| crystal | case | method | remark | result |
|---|---|---|---|---|
| amorphous InGaZnO4 (cooled at 270 K/ps) | O atom (bonded to 3 In and 1 Ga; 2.77 Å from the defect) at an O vacancy holding one H (charge -1; as H on metal; the missing O was bonded to 2 In and 1 Ga; nearest metals Zn at 1.5 Å, In at 1.9 Å, Zn at 2.1 Å, Zn at 2.6 Å and Ga at 3.0 Å) | HSE06 on r2SCAN geometries | such values missed their lab check; a learned potential made the glass; metals trap two of the electrons, and in HSE06 such forms are almost never as stable as charge +1; includes a lasting rearrangement of the glass | ¹⁷O C_Q -1.68 MHz |
| amorphous In-Ga-Zn-O (In:Ga:Zn = 2:1:1) | O atom (bonded to 2 In and 1 Zn; 2.65 Å from the defect) at an O vacancy holding one H (charge -1; as H on metal; the missing O was bonded to 2 In and 1 Ga; nearest metals In at 1.9 Å, Ga at 2.1 Å, In at 2.3 Å, Zn at 2.7 Å and Zn at 3.2 Å) | r²SCAN | such values missed their lab check; a learned potential made the glass; it may ionize in a larger cell; metals trap two of the electrons, and in HSE06 such forms are almost never as stable as charge +1 | ¹⁷O C_Q 4.74 MHz; EFG tensor asymmetry 0.26 |
| amorphous In-Ga-Zn-O (In:Ga:Zn = 1:1:4) | O atom (neighbours Ga at 1.90 Å (which has 4 O), Zn at 2.02 Å (5 O), Zn at 2.07 Å (4 O), Zn at 2.10 Å (5 O); 3.96 Å from the defect) at an O vacancy (charge 0; the missing O was bonded to 1 In, 1 Ga and 1 Zn; nearest metals Ga at 1.4 Å, Zn at 1.5 Å, In at 2.8 Å, Ga at 3.3 Å and Zn at 3.5 Å) | r²SCAN | such values missed their lab check; a learned potential made the glass | ¹⁷O C_Q 2.03 MHz; EFG tensor asymmetry 0.68 |
| amorphous In-Ga-Zn-O (In:Ga:Zn = 2:1:3) | O atom (bonded to 2 In and 1 Zn; 3.09 Å from the defect) at an O vacancy (charge +2; the missing O was bonded to 2 In and 1 Zn; nearest metals Zn at 2.1 Å, In at 2.2 Å, In at 2.3 Å, In at 3.3 Å and Zn at 3.5 Å) | HSE06 on r2SCAN geometries | such values missed their lab check; a learned potential made the glass | ¹⁷O C_Q 5.61 MHz |
| amorphous In-Ga-Zn-O (In:Ga:Zn = 1:1:2) | O atom (neighbours Zn at 1.96 Å (which has 3 O), Zn at 2.07 Å (5 O), In at 2.11 Å (5 O), Zn at 2.16 Å (5 O), In at 2.63 Å (6 O); 2.66 Å from the defect) at interstitial H (charge -1; as H on metal; nearest metals Zn at 1.7 Å, Zn at 1.7 Å, Zn at 2.7 Å, In at 2.9 Å and Zn at 3.0 Å) | r²SCAN | such values missed their lab check; a learned potential made the glass; usually not the lowest form at this charge | ¹⁷O C_Q -1.11 MHz; EFG tensor asymmetry 0.56 |
| Ga$_{2}$O$_{3}$ in the amorphous phase | O atom (bonded to 3 Ga; 3.77 Å from the defect) (the lower in coupling of 2 such) at interstitial H (charge +1; as a hydroxyl; nearest metals Ga at 2.5 Å, Ga at 2.7 Å, Ga at 2.8 Å, Ga at 2.8 Å and Ga at 2.8 Å) | LAK on r2SCAN geometries | such values missed their lab check; a learned potential made the glass | ¹⁷O C_Q 5.37 MHz |
| amorphous In-Zn oxide (In:Zn = 1:1) | O atom (bonded to 1 In and 3 Zn; 3.00 Å from the defect) at an O vacancy (charge 0; the missing O was bonded to 1 In and 3 Zn; nearest metals Zn at 1.5 Å, Zn at 1.7 Å, Zn at 1.7 Å, Zn at 2.7 Å and In at 3.0 Å) | LAK on r2SCAN geometries | such values missed their lab check; a learned potential made the glass; it may ionize in a larger cell; includes a lasting rearrangement of the glass | ¹⁷O C_Q 2.23 MHz |
| amorphous In-Ga-Zn-O (In:Ga:Zn = 10:1:1) | O atom (bonded to 3 In and 1 Zn at 1.98 to 2.22 Å), defect-free, quenched sample 3 | r²SCAN | such values missed their lab check; a learned potential made the glass; the sign means little, as η is near 1 | ¹⁷O C_Q -1.22 MHz; EFG tensor asymmetry 0.96 |
| amorphous InGaO_x (In/Ga = 3/1) | O atom (bonded to 4 In at 2.06 to 2.20 Å), defect-free, quenched sample 1 | r2SCAN with semicore states | such values missed their lab check; a learned potential made the glass; the sign means little, as η is near 1 | ¹⁷O C_Q -1.27 MHz |
| amorphous In-Ga-Zn-O (In:Ga:Zn = 1:3:2) | O atom (bonded to 2 Ga and 1 Zn at 1.83 to 2.02 Å) (the higher in coupling of 2 such), defect-free, quenched sample 5 | HSE06 on r2SCAN geometries | such values missed their lab check; a learned potential made the glass | ¹⁷O C_Q 6.25 MHz |
| amorphous Ga-Zn oxide (Ga:Zn = 1:2) | O atom (of a hydroxyl; neighbours Ga at 1.86 Å (which has 5 O), Zn at 2.17 Å (4 O), Zn at 2.28 Å (4 O); H at 0.993 Å; 0.99 Å from the defect) at interstitial H (charge -1; as a hydroxyl; nearest metals Ga at 2.4 Å, Zn at 2.5 Å, Zn at 2.5 Å, Zn at 2.6 Å and Zn at 3.0 Å) | r²SCAN | such values missed their lab check; a learned potential made the glass; it may ionize in a larger cell; metals trap two of the electrons, and in HSE06 such forms are almost never as stable as charge +1 | ¹⁷O C_Q 6.16 MHz; EFG tensor asymmetry 0.67 |
| amorphous In-Ga-Zn-O (In:Ga:Zn = 2:2:1) | O atom (bonded to 1 In and 2 Ga at 1.82 to 2.25 Å), defect-free, quenched sample 7 | LAK on r2SCAN geometries | such values missed their lab check; a learned potential made the glass | ¹⁷O C_Q 4.16 MHz |
| amorphous GaZnO_x (Ga/Zn = 2/1) | O atom (bonded to 2 Ga and 1 Zn at 1.79 to 2.17 Å), defect-free, quenched sample 2 | r2SCAN with semicore states | such values missed their lab check; a learned potential made the glass | ¹⁷O C_Q 4.29 MHz |
| amorphous In2O3 | O atom (bonded to 4 In; 3.32 Å from the defect) at an O vacancy holding one H (charge +1; as H on metal; the missing O was bonded to 3 In; nearest metals In at 1.9 Å, In at 2.3 Å, In at 2.4 Å, In at 3.4 Å and In at 4.0 Å) | LAK on r2SCAN geometries | such values missed their lab check; a learned potential made the glass | ¹⁷O C_Q 2.33 MHz |
| amorphous In-Ga-Zn-O (In:Ga:Zn = 1:4:1) | O atom (bonded to 2 In and 1 Ga; 2.62 Å from the defect) at an O vacancy holding one H (charge -1; as H on metal; the missing O was bonded to 1 In and 2 Ga; nearest metals Ga at 1.4 Å, In at 1.9 Å, Ga at 2.1 Å, In at 3.4 Å and Ga at 3.5 Å) | HSE06 on r2SCAN geometries | such values missed their lab check; a learned potential made the glass; metals trap two of the electrons, and in HSE06 such forms are almost never as stable as charge +1 | ¹⁷O C_Q 5.54 MHz |
| amorphous In-Ga-Zn oxide (In:Ga:Zn = 5:1:6) | O atom (bonded to 3 In; to 4 In without the defect; 2.79 Å from the defect) at interstitial H (charge +1; as a hydroxyl; nearest metals Zn at 2.6 Å, In at 2.7 Å, In at 2.7 Å, In at 2.9 Å and Zn at 2.9 Å) | LAK on r2SCAN geometries | such values missed their lab check; a learned potential made the glass | ¹⁷O C_Q 4.41 MHz |